With LC-ωPBE-D3(BJ)/SMD//B3LYP-D4, we obtain for the aqueous cleavage of the Si-N bond of Si(NH2)3-N(CH3)2 (a cluster model of SiCN) by HF with H3O⁺ (3 further explicit waters, etchant at 1 mol/L, its parts already together, associative path) (remark: this method missed its lab check; probably overstates the barrier, as another protonated group would leave first; ωB97M-V's Si-N barriers are far below those from measured etch rates) an overall free-energy barrier ΔG‡ (25 °C, largest climb from the reactants or any earlier minimum) of 48.4 kJ/mol and a log10(k_Eyring/s⁻¹) per bond at 25 °C with 1 mol/L pre-associated etchant of 4.3. Calculations on wurtzite ZnO with Mg on 25% of the cation sites, with the dopants filling whole columns along c (stress-free, Zn36Mg12O48 cell) with HSE06 (remark: not checked against measurements) yield a longitudinal wave velocity along the c axis at constant electric displacement of 6.75 km/s. With optB88-vdW//r2SCAN+rVV10, we obtain for the reaction O-H* + MoCl5 → O-MoCl4* + HCl at a full inhibitor layer of butylphosphonic acid (bound by BuPO3H2 + OH* → PC4H10O3* + H2O; 4.7 per nm²), less one molecule per cell, on amorphous Ta2O5 surface with an OH density of 4.7 nm⁻² (supercell area of 1.27 nm²) (remark: not checked against measurements; from a constrained structure, not a true saddle; one patch of a glass that a learned potential made; the reference layer relaxed to a lower form; the slab has a lower form) an energy of the transition state with respect to the separated reactants of 1.17 eV, an energy barrier with respect to the adsorbed state of 2.45 eV and a ΔETS, inhibited minus uninhibited surface, each at its best site of 3.27 eV. Calculations on Hf0.5Zr0.5O2 (polar orthorhombic, No. 29) doped with La and Ta on 6.25% and 6.25% of the cation sites respectively ((001)-oriented film at 0% biaxial strain, single Hf14Zr14La2Ta2O64 special quasirandom structure) with r2SCAN+rVV10 yield a mass per unit volume of 8.271 g/cm3 and an effective polar phonon frequency of 292 1/cm. With scalar-relativistic r2SCAN, we obtain for an isolated neutral Ga–Ga atom pair (in the lowest electronic state located) an ε_HOMO(R = 2 Å) of -4.78 eV and an ε_HOMO(R = 2.2 Å) of -4.52 eV. Calculations on the gas-phase dissociative electron attachment e⁻ + AlMe2(SiMe3) → AlMe(SiMe3)⁻ + CH3 with B2GP-PLYP-D3(BJ)//ωB97X-D3(BJ) (remark: not checked against measurements) yield a thermochemical threshold Eth(0 K) of 2.35 eV. Calculations on wz-GaN with a cation-site Sc concentration of 25% ((0001)-oriented film at +1% biaxial strain, single Ga36Sc12N48 special quasirandom structure) with r²SCAN (remark: the same calculation in r2SCAN+rVV10 missed its lab check) yield an optical dielectric constant normal to the c-axis of 5.72 and a high-frequency dielectric constant parallel to the c axis of 5.84. Calculations on the 96 O atoms in low-density non-crystalline InGaZnO4 (mass density 4.75 g/cm³) (defect-free, melt-quenched sample 7) with LAK on r2SCAN geometries (remark: such values missed their lab check; a learned potential made the glass) yield an average absolute nuclear quadrupole coupling constant C_Q of ¹⁷O across all sites of 3.88 MHz, a ¹⁷O QCC C_Q (mean magnitude over the 66 oxygen atoms coordinated to 3 metal centers) of 4.40 MHz and a ¹⁷O QCC C_Q (mean magnitude over the 30 oxygen atoms coordinated to 4 metal centers) of 2.74 MHz. Calculations on the reaction Sc(CH3)2* + F* → Sc vacancy + ScF(CH3)2(g) at a top Sc atom (originally bonded to 5 F) on ScF3(100) (5-fold-coordinated site) (cell area 1.62 nm²) with rev-vdW-DF2//r2SCAN+rVV10 (remark: not checked against measurements; the vacancy's form may be peculiar to r2SCAN+rVV10) yield an etch product desorption energy of 4.14 eV. Calculations on neutral aqueous hydrolysis of Ge(SiH3)2(OH)–SiH3 (a cluster mimicking SiGe) at the Ge–Si bond (neat H₂O, direct path not via an adduct, 3 added explicit H₂O) with ωB97M-V/SMD//B3LYP-D4 (remark: this method missed its lab check) yield a ΔE_elec of the reactant complex vs. separated reactants of -33.6 kJ/mol, an electronic energy of the transition state relative to the separated reactants (Ge-O forms, Ge-Si breaks and H transfer) of 121.0 kJ/mol and an electronic energy of the post-reactive complex measured from the reactants at infinite separation of -35.6 kJ/mol. Calculations on the gas-phase dissociative electron attachment e⁻ + CH2CHO → CH2=C=O + H⁻ (parent molecule: vinoxy radical) with CCSD(T)//ωB97X-D3(BJ) (remark: not checked against measurements) yield a thermochemical threshold Eth(0 K) of 0.80 eV. Calculations on Al_Si–S_Si in diamond cubic Si in Fd-3m (charge 0, spin 1/2, about Cs symmetry, nucleus: Si with 4 Si at 2.35 to 2.36 Å, 5.78 Å from the atom with the most spin) with PBEsol on HSE06 geometries (remark: the isotropic part lacks core polarization) yield an A_iso(²⁹Si) of -27.8 MHz and an A_dip(²⁹Si) (A∥ = A_iso + 2A_dip) of -1.04 MHz. With r2SCAN+rVV10, we obtain for a free-standing (001) film of 6 cation layers cut from antipolar orthorhombic (Pbca) HfO2 (indexed on a 10.0 × 5.2 × 5.0 Å cell, at +3% biaxial strain, bare) (remark: not checked against measurements) an average bond length d_avg in cation layer 1 from the surface (mean of both sides of the slab) of 2.031 Å, an average bond length d_avg in cation layer 2 from the surface (mean of both sides of the slab) of 2.144 Å and an average bond length d_avg in cation layer 3 from the surface (mean of both sides of the slab) of 2.159 Å. Calculations on a Zn atom (bonded to 4 O; 3.90 Å from the defect) at an O vacancy holding one H (charge +1; as H on metal; the missing O was bonded to 1 In, 2 Ga and 1 Zn; nearest metals Ga at 1.8 Å, Ga at 2.1 Å, In at 2.2 Å, Zn at 2.4 Å and Zn at 3.6 Å) in amorphous In-Ga-Zn oxide (In:Ga:Zn = 1:2:1) with r²SCAN (remark: such values missed their lab check; a learned potential made the glass) yield a zinc-67 quadrupolar coupling C_Q of -22.1 MHz and an electric-field-gradient (EFG) asymmetry η of 0.82. Calculations on an ordered monolayer of the silanetriol C8H20O3Si (O-H* + R-Si(OH)3 → O-Si(OH)2R* + H2O, R = octyl) on 4H-SiC(0001), with one OH on each top Si atom (Γ = 3.49 molecules nm⁻², 2/cell) with rev-vdW-DF2 (remark: on the hexagonally stacked one of this polytype's two terraces; the silanes aren't cross-linked) yield a gauche defect count of the molecular tails of 0 per cell, a mean molecule–substrate bond count of 1 per molecule and an average length of the bonds between the molecule's silicon and surface oxygen of 1.65 Å. Calculations on BH adsorbed on Rh(111) precovered with 13.9 F per nm² (1.01 nm² cell) with rev-vdW-DF2 (remark: an adsorbed state may be short-lived) yield a q_ads (Bader) of 0.47 e, an adsorption-induced work function change of -0.35 eV and a harmonic ν_max of the adsorbate of 2615 1/cm. With scalar-relativistic ωB97M-V, we obtain for an isolated Mg⁰–Fe⁰ atom pair (lowest-energy electronic solution found, vs. two non-interacting atoms) (remark: not checked against measurements) an interatomic potential at 1 Å of 57.09 eV, an interatomic potential at 1.1 Å of 36.46 eV, an interatomic potential at 1.2 Å of 23.92 eV, an interatomic potential at 1.3 Å of 16.16 eV, an interatomic potential at 1.4 Å of 11.26 eV and an interatomic potential at 1.5 Å of 8.001 eV. Calculations on gaseous GeMeBr2 (name: dibromo(methyl)germanium) with ωB97M-V without VV10//ωB97X-D3(BJ) yield a magnitude of the dipole moment of 2.57 D. With PBEsol, we obtain for Pca2₁ HfO2 with 12.5% Y on cation sites, compensated by vacancies on 3.12% of O sites ((001) film, 0% biaxial strain, Hf28Y4O62 SQS cell, single domain, axis 1 = long axis, axis 3 ∥ P (fluorite reference)) (remark: not checked against measurements) a stress-form piezoelectric constant (e33) of -0.71 C m⁻², a stress-form piezoelectric constant (e31) of -0.16 C m⁻², a stress-form piezoelectric constant (e32) of -1.00 C m⁻², a stress-form piezoelectric constant (e15) of 0.19 C m⁻² and a stress-form piezoelectric constant (e24) of 0.67 C m⁻². With ωB97X-D3(BJ), we obtain for gaseous HfCp2H2⁺ (doublet, rearranged, cation of: bis(cyclopentadienyl)dihydridohafnium) a Hirshfeld atomic charge of Hf of 0.57 e and a Hirshfeld spin population ρ_spin(Hf) of 0.65. With r2SCAN + defect scattering theory, we obtain for the V_Si defect in LaSi2 in I41/amd (remark: not checked against measurements) a direction-averaged residual resistivity per atomic percent in the dilute limit of 20.4 μΩ cm per at.%, an a-axis residual resistivity per atomic percent in the dilute limit of 20.8 μΩ cm per at.% and a specific residual resistivity along the c axis (dilute limit) of 19.5 μΩ cm per at.%. Calculations on non-polar orthorhombic (Pbcn) HfO2 with Nd on 6.25% of the cation sites and compensating vacancies on 1.56% of the O sites (stress-free, one quasi-random Hf30Nd2O63 cell) with r2SCAN+rVV10 yield a mean Nd charge state from Bader partitioning, positive for electron loss of 2.22 e, a mean Hf charge state from Bader partitioning, positive for electron loss of 2.73 e and a mean O charge state from Bader partitioning, positive for electron loss of -1.37 e. With transition-state theory on r2SCAN+rVV10, we obtain for trichloro(cyclopentadienyl)hafnium adsorbed on a full inhibitor layer of bis(dimethylamino)dimethylsilane (bound by SiMe2(NMe2)2 → SiC6H17N2* + ½ H2; 1.9 per nm²), less one molecule per cell, on clean (0001) facet of Ru (supercell area of 1.57 nm²) (remark: not checked against measurements; with estimated vibrations) an Ea(molecular desorption, 250 °C) in the Arrhenius rate law of 2.45 eV, a log10 of the pre-exponential factor for molecular desorption in s⁻¹ at 250 °C of 19.1, a log10 of the molecular desorption rate constant in s⁻¹ at 150 °C of -10.1, a log10 of the molecular desorption rate constant in s⁻¹ at 250 °C of -4.5 and a log10 of the molecular desorption rate constant in s⁻¹ at 350 °C of -0.7. Calculations on the gas-phase dissociation InCl2(OSiH3) → InCl(OSiH3) + Cl with B2GP-PLYP-D3(BJ)//ωB97X-D3(BJ) (remark: not checked against measurements) yield a BDE at 0 K of 3.62 eV.